amorphous InGaZnO4 of low density (5.53 g/cm³), Zn atom (bonded to 4 O; 2.54 Å from the defect) at interstitial H (charge -1; as a hydroxyl; nearest metals Zn at 2.5 Å, Zn at 2.5 Å, Zn at 2.7 Å, Zn at 3.2 Å and Zn at 3.6 Å) by DFT (r2SCAN) (remark: not checked against measurements; a learned potential made the glass; it may ionize in a larger cell; metals trap two of the electrons, and in HSE06 such forms are almost never as stable as charge +1; includes a lasting rearrangement of the glass; without the cell's charged background, about 0.2 eV higher per unit of positive charge; with the core hole its sign may differ) -> initial-state contribution to the Zn 1s binding energy shift from the average over Zn atoms in the defect-free film -0.18 eV, Zn 1s binding energy shift in the initial-state approximation, relative to the same atom without the defect -0.17 eV
periodic bulk crystal of LaF3 [P-3c1], etch reaction LaF3(s) + 2 NMe3(g) → LaF3(NMe3)2(g) by ωB97M-V//r2SCAN+rVV10 (remark: only r2SCAN+rVV10 has a lab check's verdict) -> net reaction energy per atom removed 2.62 eV
aqueous [MoO2(HPO4)(H2PO4)(OH)(H2O)]²⁻ ion, distorted octahedral, singlet, ligand bound by 2 phosphoryl O, protonated at phosphoryl O ×3; ligand, in any protonation state: phosphate by ωB97M-V/SMD//B3LYP-D4 with no outer waters -> lowest Wiberg bond order from Mo to the ligand's phosphoryl O 0.22, highest Wiberg bond order from Mo to the ligand's phosphoryl O 0.63, Mo–oxo Wiberg bond index 1.74, Wiberg bond index (WBI) between Mo and the hydroxo ligand 0.65, WBI for the Mo–O_water bond 0.21
Bi-doped tetragonal (P42/nmc) Hf0.5Zr0.5O2 with Bi on 12.5% of cation sites and compensating vacancies on 3.12% of O sites, stress-free, one quasi-random Hf14Zr14Bi4O62 cell by r2SCAN+rVV10 (remark: the tetragonal cell is distorted, and is tetragonal only on average) -> mean Born dynamical charge of Bi 4.55 e, mean Born dynamical charge of Hf 5.32 e, mean Born dynamical charge of Zr 5.42 e, mean Born dynamical charge of O -2.72 e
bare Ru(0001), reaction Ru(acac)2(CO)2 → C12H13O6Ru* + H* (by C-H scission; Ru(acac)2(CO)2 = bis(acetylacetonato)dicarbonylruthenium), 1.57 nm² cell by rev-vdW-DF2//r2SCAN+rVV10 (remark: r2SCAN+rVV10 missed its lab check on barriers; the adsorbed molecule has a nearly broken bond) -> activation barrier from the adsorbed state 0.78 eV
the reaction CH3CCHC(CH3)O* + O* → CH3CCHC(CH2)O* + OH* on Mo(110) by RPBE//rev-vdW-DF2 -> activation energy relative to the separately adsorbed reactants 1.61 eV
H_i in a-Ga2O3, mean over sites by DD-PBE0 (remark: a learned potential made the glass; not checked against measurements; in r2SCAN it would probably ionise first at some sites) -> min. hopping barrier (single hop), H moving among metals, charge state -1 0.91 eV
amorphous SiO2 with 4.1 OH per nm², MoCl5 adsorbed on a full inhibitor layer of butyl(dimethylamino)dimethylsilane (bound by SiMe2(nBu)(NMe2) + H* → SiC6H15* + C2H7N; 2.1 per nm²), 1.45 nm² cell by HSE06-D3(BJ)//r2SCAN+rVV10 (remark: not checked against measurements; one patch of a glass that a learned potential made; the slab has a lower form) -> E_ads of the molecule (negative = bound) -0.83 eV
heavily doped InGaZnO4 (R3m) in which 1.4×10²¹ niobium atoms per cm³ replace 11.1% of the indium atoms, crystal with Ga and Zn in separate layers, periodic array of neutral dopants, at the undoped r2SCAN lattice, site symmetry m, no spin-orbit coupling by LAK on r2SCAN geometries (remark: not checked against measurements) -> calculated undoped host band gap 1.981 eV
interstitial hydrogen in amorphous indium gallium zinc oxide (In:Ga:Zn = 3:1:2), 168-atom sample no. 7 by hybrid DFT (HSE06) (remark: a learned potential made the glass; the activation energy is too high, to judge by measurements) -> E_m (long-range, from the deepest site), q = +1 1.45 eV
TiAl3 [I4/mmm], C trapped at a vacancy of Al, the lowest of the inequivalent Al sites, C next to 2 Ti and 3 Al by RPBE on rescaled r2SCAN geometries (remark: not checked against measurements) -> E_b of interstitial C to the vacancy (no ZPE, E_b > 0 for attraction) 0.49 eV, vacancy trap binding energy for the carbon interstitial (attraction positive, r2SCAN ZPVE included) 0.49 eV
amorphous In-Ga-Zn oxide (In:Ga:Zn = 2:2:1), Zn atom (neighbours O at 1.93, 2.02, 2.10, 2.10 and 2.21 Å; nearest metal Zn at 2.67 Å), defect-free, quenched sample 4 by r2SCAN ΔSCF (remark: not checked against measurements; a learned potential made the glass) -> Zn 2p core-level binding energy shift relative to the Zn average in the defect-free film -0.08 eV
reaction NH* → H* + N* on N/Ti-terminated TiN(100) by RPBE//rev-vdW-DF2 -> activation energy from the adsorbed reactant 2.58 eV
2H-WS2, aluminum substituting for tungsten, in the growth that favours it most, with chemical potentials relative to the elements of -3.15 eV for Al and -2.74 eV for W by r2SCAN+rVV10 with HSE06 band edges (remark: the defect may not keep this charge in a larger cell; not checked against measurements) -> formation energy (charge +1, Fermi level at VBM) 3.74 eV
dissociation of adsorbed Al(CH3)I into Al(CH3)* and I* on Al-terminated Al3Ta(110) by rev-vdW-DF2 (remark: the saddle has no imaginary mode on a rigid slab) -> d_TS(Al-I), breaking bond 3.85 angstrom, Q_ads^TS (Bader, net) -0.62 e, ZPVE correction to the forward barrier height -0.01 eV
Si-H bond oxidation by H2O2 in aqueous solution (Si cluster model Si(SiH3)2F-H), 3 further explicit waters, etchant at 1 mol/L, multistep oxidation by r2SCAN-D4/SMD//B3LYP-D4 (remark: this method missed its lab check) -> Gibbs free energy of activation ΔG‡ at 25 °C for the greatest climb from the reactants or any previously reached minimum 62.1 kJ mol⁻¹, log10 of the pseudo-first-order Eyring rate constant per bond in s⁻¹ at 25 °C and 1 mol/L etchant 1.9
CH2C(O)NC on Ni(111) by rev-vdW-DF2 -> C–O bond length in the adsorbate 1.29 angstrom
amorphous HfO2 with 6.7 OH/nm², reaction O-H* + Ru(EtCp)2 → O-Ru(EtCp)* + EtCpH (Ru(EtCp)2 = bis(ethylcyclopentadienyl)ruthenium) at a full inhibitor layer of (dimethylamino)trimethylsilane (bound by SiMe3(NMe2) + H* → SiC3H9* + C2H7N; 2.5 per nm²), less one molecule per cell,, 1.19 nm² cell by rev-vdW-DF2//r2SCAN+rVV10 (remark: not checked against measurements; from a constrained structure, not a true saddle; one patch of a glass that a learned potential made) -> ΔE‡ relative to the separated reactants 1.49 eV, activation barrier from the adsorbed state 2.40 eV, E_TS(inhibited) − E_TS(uninhibited), each at its best site 0.68 eV
Cu2O(100) with 5.6 bridging OH per nm² (a model of copper's native oxide), reaction [C5H7O2]* + HfCl4 → Cl* + [C5H7O2]HfCl3* at a full inhibitor layer of acetylacetone (enol) (bound by Hacac + OH* → C5H7O2* + H2O; 2.8 per nm²), 1.43 nm² cell by rev-vdW-DF2//r2SCAN+rVV10 (remark: not checked against measurements; from a constrained structure, not a true saddle) -> ΔE‡ relative to the separated reactants 0.18 eV, activation barrier from the adsorbed state 0.47 eV
a-C:H (36 at.% H, C96H54), one CO2 molecule, at one cell's lowest site, centred 2.05 Å from the nearest atom of the undisturbed glass, closest contact O to H 2.27 Å, at rest by r2SCAN+rVV10 (remark: the glass is a bond-switching model; for the intact gas, which may also react with the glass) -> maximum guest harmonic frequency in the frozen-host approximation 2400 cm⁻¹, 2nd highest guest harmonic frequency in the frozen-host approximation 1350 cm⁻¹, 3rd largest harmonic wavenumber of the guest species with the host immobilized 610 cm⁻¹, 4th highest harmonic eigenfrequency of the guest with the glass immobilised 520 cm⁻¹, 5th highest harmonic eigenfrequency of the guest with the glass immobilised 230 cm⁻¹, 6th highest harmonic eigenfrequency of the guest with the glass immobilised 210 cm⁻¹
electron-induced heterolytic cleavage RuOCl → RuO⁺ + Cl⁻ in the gas phase by r2SCAN-D4//ωB97X-D3(BJ) (remark: not checked against measurements; a ground state's spin is unsure) -> 0 K thermochemical limit for the reaction 9.29 eV
gas-phase oxidative addition Ir(EtCp) + CH4 → IrH(EtCp)(CH3) by ωB97X-D3(BJ) -> transition-state entropy at 298 K and 1 bar (relative to the separated reactants, triplet path, step 2 of 2) -138.0 J/(mol K), zero-point contribution to the transition-state enthalpy (relative to the separated reactants, triplet path, step 2 of 2) -3.7 kJ/mol
HfCl4 adsorbed on β-Si3N4(0001) with 6.0 Si-H and 6.0 NH per nm², coverage 0.67 per nm², intact by r2SCAN+rVV10 (remark: not checked against measurements) -> ΔE_ads (negative means binding) -0.66 eV
N on O's site in amorphous In-Ga-Zn oxide (In:Ga:Zn = 3:1:1), mean over sites, Fermi level at the conduction band minimum, against ½N2 and ½O2 by DFT (r2SCAN) (remark: a learned potential made the glass; not checked against measurements, and a related check on crystals missed) -> formation energy at charge +1 5.11 eV, formation energy at charge -1 4.39 eV